Crystal  System  Functional  Remark  Result
complex between the products Al(C₂H₄)(C₂H₅)₂ and OH of the gas-phase Al(C₂H₅)₃ + O abstraction reaction  triplet  ωB97X-D3(BJ)  -  entropy at 298 K and 1 bar relative to the separated reactants -91.2 J/(mol K); Al-O distance (additional bond between the two reactants) 1.72 Å; Al-O Mayer bond order (additional bond between the two reactants) 1.16; total Hirshfeld charge on the first reactant's atoms 0.42 e; net spin population on the first reactant's atoms 1.96
product complex of the gas-phase protolysis NbCp(CO)4 + HCOOH → Nb(HCOO)(CO)4 + CpH  singlet  ωB97X-D3(BJ)  -  entropy at 298 K and 1 bar relative to the separated reactants -174.6 J/(mol K); total Hirshfeld charge on the first reactant's atoms 0.35 e
post-reactive complex in the gas-phase reaction of RhClI₂ with HI to give RhI₃ and HCl  singlet  ωB97X-D3(BJ)  a ground state's spin is unsure  entropy at 298 K and 1 bar relative to the separated reactants -137.4 J/(mol K)
reactant complex of the gas-phase ligand exchange Ti(N(CH3)2)3Cp + AlCl3 → Ti(N(CH3)2)3Cl + AlCpCl2  singlet  ωB97X-D3(BJ)  -  entropy at 298 K and 1 bar relative to the separated reactants -215.7 J/(mol K); N-Al distance (additional bond between the two reactants) 1.94 Å; N-Al Mayer bond order (additional bond between the two reactants) 0.66; total Hirshfeld charge on the first reactant's atoms 0.36 e
an intermediate of the gas-phase ligand exchange InF3 + SnCl4 → InClF2 + SnCl3F  singlet, with both the old and the new bonds  ωB97X-D3(BJ)  -  entropy at 298 K and 1 bar relative to the separated reactants -152.4 J/(mol K); total Hirshfeld charge on the first reactant's atoms -0.09 e
product complex of the gas-phase ligand exchange MoO2(acac)2 + SiH2I2 → MoO2(acac)I + SiH2IOC(CH3)(CHC(CH3)(O))  singlet; acac: acetylacetonate  ωB97X-D3(BJ)  -  entropy at 298 K and 1 bar relative to the separated reactants -191.7 J/(mol K); total Hirshfeld charge on the first reactant's atoms 0.29 e
product adduct in the gas-phase ligand-exchange reaction of IrH₂F₄ with AlH₃ to give IrH₃F₃ and AlH₂F  doublet  ωB97X-D3(BJ)  a species has a lower, rearranged form  entropy at 298 K and 1 bar relative to the separated reactants -136.6 J/(mol K)
the reactant complex of the gas-phase ligand exchange RhCl(CO)2 + SiF4 → RhF(CO)2 + SiClF3  singlet  ωB97X-D3(BJ)  -  entropy at 298 K and 1 bar relative to the separated reactants -152.3 J/(mol K); total Hirshfeld charge on the first reactant's atoms -0.03 e
the reactant complex of the gas-phase protolysis MoO2F2 + (CH3)3CNH2 → MoO2((CH3)3CNH)F + HF  singlet  ωB97X-D3(BJ)  -  entropy at 298 K and 1 bar relative to the separated reactants -175.5 J/(mol K); total Hirshfeld charge on the first reactant's atoms -0.28 e
product complex of the gas-phase protolysis Rh(EtCp)(chd) + HI → Rh(chd)I + EtCpH  singlet; EtCpH: 1-ethylcyclopentadiene, chd: 1,3-cyclohexadiene  ωB97X-D3(BJ)  -  entropy at 298 K and 1 bar relative to the separated reactants -162.3 J/(mol K); total Hirshfeld charge on the first reactant's atoms 0.27 e
post-reactive complex in the gas-phase reaction of Ni(CH₂CHCH₂)₂ with PH₃ to give Ni(CH₂CHCH₂)(PH₂) and CH₃CHCH₂  singlet  ωB97X-D3(BJ)  -  entropy at 298 K and 1 bar relative to the separated reactants -138.7 J/(mol K); C-P distance (shorter additional bond between the two reactants) 2.82 Å; C-P Mayer bond order (shorter additional bond between the two reactants) 0.20; C-P distance (longer additional bond between the two reactants) 2.83 Å; C-P Mayer bond order (longer additional bond between the two reactants) 0.13; total Hirshfeld charge on the first reactant's atoms 0.13 e
precursor complex in the gas-phase ligand metathesis of ReCl₅ with Zn(C₂H₅)₂ giving Re(C₂H₅)Cl₄ and Zn(C₂H₅)Cl  triplet  ωB97X-D3(BJ)  -  entropy at 298 K and 1 bar relative to the separated reactants -168.9 J/(mol K); total Hirshfeld charge on the first reactant's atoms 0.17 e; net spin population on the first reactant's atoms 1.98